Compound	System	Functional	Relative energy of the S = 1 state with respect to the S = 0 state [kJ/mol]	Relative energy of the S = 2 state with respect to the S = 0 state [kJ/mol]
gaseous Cr(C9H14Si)2 (C9H14Si has SMILES C[Si](C)(C)c1ccccc1)	derived from the crystal (space group P212121, 4 formula units per primitive cell)	r²SCAN on an unrelaxed geometry taken from a crystal	126	351
gaseous Fe(C17H29)(C17H23) (C17H29 has SMILES CC(C)(C)c1cc(C(C)(C)C)[c-](C(C)(C)C)c1, C17H23 has SMILES CC(C)(C)c1c[c-](C(C)(C)C)c2ccccc12)	from the crystal with space group P21/c, 4 formula units per primitive cell	r²SCAN on an unrelaxed geometry taken from a crystal	93	188